{"compound": "Mn2PAs", "space_group": "Pmn21", "system": "+1.5% biaxial strain in the (001) plane", "method": "MACE-MPA-0 (machine-learned potential)", "energy relative to the unstrained cell [meV/atom]": 3.653, "mean in-plane stress, positive in tension [GPa]": 2.916}
{"compound": "SnPb3Gd5", "space_group": "P63/mcm", "method": "PBE+U", "net magnetic moment [μB per atom]": 4.17}
{"compound": "SnZrS4", "space_group": "C2/m", "method": "PBE+D3(BJ)", "density [g/cm³]": 4.207, "mean distance to the nearest neighbour [Å]": 2.554, "lattice constant a [Å]": 23.66, "lattice constant b [Å]": 3.638, "lattice constant c [Å]": 6.393, "β of the conventional cell [°]": 104.0}
{"compound": "SrAuH3", "space_group": "Pm-3m", "method": "DFT-PBEsol", "density of states within about 0.2 eV of the Fermi level [states/eV per atom]": 0.145}